Crystal, Space group, System, Functional, Remark, Result, measured
Be2CdS2Se, R3m, -, GGA-PBEsol, -, second-order elastic constant C13 42.19 GPa; second-order elastic constant C33 181.5 GPa; second-order elastic constant C44 28.05 GPa; Poisson's ratio (Voigt–Reuss–Hill average) 0.293; vL (polycrystal) 5.339 km/s; transverse elastic wave velocity in the polycrystal 2.890 km/s, -
Li2GeCl4, I4/mmm, -, LDA, -, effective mass of electrons 0.23 m0, -
IrRu2O6, P-3m1, -, MACE-MPA-0 (machine-learned potential), -, atomic volume 10 Å^3/atom, -
MgAu2Al, Fm-3m, -, TM, doubtful, average electron speed at the Fermi level 13.19 10⁵ m/s, -
LaGdO3, P63/mmc, -, MACE-MPA-0 (machine-learned potential), -, second-order elastic constant C44 42.00 GPa; Poisson's ratio (Voigt–Reuss–Hill average) 0.349; vL (polycrystal) 5.032 km/s; transverse elastic wave velocity in the polycrystal 2.420 km/s; elastic-constant Debye temperature TD 311.4 K, -
BaB2F8, P-3m1, on the lattice of SrB2F8, r2SCAN+rVV10, -, nearest-neighbor distance averaged over all atoms 1.501 Å; Ba-site bond length averaged over the 6 nearest neighbours 2.539 Å, -
LaPt3B, P4mm, -, r²SCAN, -, atomic volume 17 Å^3/atom, -
ordered Hf0.75Zr0.25O2, P-4m2, -2% biaxial strain in the (001) plane, r²SCAN, -, a 3.500 Å; lattice parameter c 10.47 Å; ρ_calc 9.767 g/cc; nearest-neighbor distance averaged over all atoms 2.037 Å; minimum first-shell coordination distance d_min of Zr 2.047 Å; longest Zr–X distance (X = first-shell neighbor) 2.047 Å, -
ordered Sc2Si0.5Ge0.5O5, I-4m2, +4.5% shear strain between [110] and [001], HSE06+BSE, -, refractive index n at 589 nm with electron-hole interaction 1.956, -
AuCoRu6, Pm-3, -, SevenNet-l3i5 (machine-learned potential), -, E_form 0.3 eV per atom, -
Ca2MnO3, Immm, "+3.6% uniaxial strain along [010], other dimensions held", LDA, doubtful, hole eff. mass (directional harmonic avg.) 5.636 m0, -
Ta5BSn3, P63/mcm, on the lattice of Zr5BSn3, r²SCAN, -, density of states N(E) averaged over approximately EF ± 0.4 eV 0.610 states/eV per atom, -
CO2, Pnma, at 1 GPa, TPSSh, -, calculated band gap 8.1 eV, -
MnAg2SO6, R3, -, LAK, -, maximum atom-resolved spin moment 2.897 Bohr magnetons, -
Sn3Co2, R-3c, -, BEEF-vdW, doubtful: it includes the strain energy of another functional's geometry, E_form 0.1 eV per atom, -
MnAlO3, R-3, -, GGA-PBEsol, not the ground state, atomic volume 9 Å^3/atom, -
CdTiTeO6, P-31c, -, DD-RSH-CAM, -, calculated lowest direct bandgap 5.512 eV, -
Zr2HfS3Te3, Cm, at 3 GPa, TM, -, density of states N(E) averaged over approximately EF ± 0.2 eV 0.178 states/eV per atom, -
SiTe2, P63/mmc, -, BEEF-vdW, -, E_form 0.3 eV per atom, -
In8Sn3, C2/m, -, PET-OMAD-S (machine-learned potential), -, atomic volume 26 Å^3/atom, -
Ru3VNbGe2, R3m, -, HSE, -, calculated lowest direct bandgap 1.440 eV, -
Au3Pt2, I4/mmm, -, MACE-MPA-0 (machine-learned potential), -, second-order elastic constant C44 45.31 GPa; Poisson's ratio (Voigt–Reuss–Hill average) 0.402; vL (polycrystal) 3.346 km/s; transverse elastic wave velocity in the polycrystal 1.358 km/s; elastic-constant Debye temperature TD 177.9 K, -
NiAgCu2In2, P3m1, -, r²SCAN, -, atomic volume 15 Å^3/atom, -
IrPt, Pm-3m, -, MS-B86bl, -, density of states N(E) averaged over approximately EF ± 0.2 eV 1.441 states/eV per atom; average electron speed at the Fermi level 3.693 10⁵ m/s; energy relative to the I41/amd phase 366.8 meV atom⁻¹, -
In2AlP2As, P3m1, -, PET-OMAD-S (machine-learned potential), without LO-TO splitting, highest Γ-point phonon frequency 429 cm⁻¹, -
NbCr6Mo, P4/mmm, -, SevenNet-l3i5 (machine-learned potential), -, compression modulus 251 GPa, -
In2CaSr2As4, C2/m, -, HSE, -, calculated lowest direct bandgap 0.951 eV, -
Zr6CBi, R-3, on the lattice of Zr6CSb, GGA-PBEsol, -, second-order elastic constant C33 198.4 GPa; second-order elastic constant C44 49.75 GPa; Poisson's ratio (Voigt–Reuss–Hill average) 0.304; vL (polycrystal) 4.873 km/s; transverse elastic wave velocity in the polycrystal 2.587 km/s; elastic-constant Debye temperature TD 315.8 K, -
AgBaN, C2/c, +2.4% uniaxial strain along [010], GGA-PBEsol, -, E_strain 2.215 meV atom⁻¹; applied uniaxial stress (σ > 0 for tension) 1.417 GPa, -
Y2TiNiSi2, P-4m2, -, PET-OMat-S (machine-learned potential), -, second-order elastic constant C44 46.73 GPa; Poisson's ratio (Voigt–Reuss–Hill average) 0.293; vL (polycrystal) 5.671 km/s; transverse elastic wave velocity in the polycrystal 3.069 km/s; elastic-constant Debye temperature TD 382.0 K, -
In6S7, P21/m, -, r²SCAN, -, minimum first-shell coordination distance d_min of In 2.532 Å; longest In–X distance (X = first-shell neighbor) 3.097 Å, -
TiZnO3, Pnma, -, r²SCAN, -, calculated band gap 2.6 eV, TiZnO3 (R-3): band gap = 3.06 eV